{"compound": "bis(bis(trimethylsilyl)amido)germanium adsorbed on α-cristobalite SiO2(101) with 4.9 single silanols per nm²", "system": "coverage 0.61 × 10¹⁴ cm⁻², molecular state", "method": "r2SCAN+rVV10", "deformation energy of the surface [eV]": 0.13, "deformation energy of the adsorbate [eV]": 0.05, "interaction energy of the deformed adsorbate and surface [eV]": -1.07, "nonlocal dispersion term of the adsorption energy [eV]": -0.64}